Simulation summary

At the PBEsol level, YGaO3 (I4/mcm) (remark: doubtful) shows a hole mass (harmonic mean over directions) of 1.691 m_e.
At the PBEsol level, InAlO3 (R3m) (remark: doubtful) shows a hole mass (harmonic mean over directions) of 1.473 m_e.